Simulation summary

RbKBaSrCl<sub>6</sub> in No. 146 was studied in DFT (LDA), where its E<sub>f</sub> equals -2.69 eV atom⁻¹. Al<sub>6</sub>N<sub>2</sub>PAs<sub>3</sub> in No. 156 was studied in MACE-MPA-0 (machine-learned potential), where its E<sub>f</sub> equals -0.52 eV atom⁻¹. hafnium zirconate (HfZrO<sub>4</sub>) in No. 113 was studied in mBEEF (remark: doubtful: it includes the strain energy of another functional's geometry), where its E<sub>f</sub> equals -3.77 eV atom⁻¹. La2Ru4ZnSn3 in P-4m2 was studied in r2SCAN+SOC, where its E<sub>f</sub> equals -0.33 eV atom⁻¹. Within DFT-r2SCAN, CaNiPN in No. 129 is found to have an E<sub>f</sub> of -1.10 eV atom⁻¹. Al<sub>2</sub>Te<sub>3</sub>Se<sub>2</sub> in No. 8 was studied in DFT-r2SCAN, where its E<sub>f</sub> equals -0.43 eV atom⁻¹. Within SevenNet-l3i5 (machine-learned potential), TiIr<sub>4</sub>Pt in No. 216 is found to have an E<sub>f</sub> of -0.03 eV atom⁻¹. MoSi<sub>2</sub>C<sub>3</sub> in No. 119 was studied in DFT-r2SCAN, where its E<sub>f</sub> equals 0.15 eV atom⁻¹.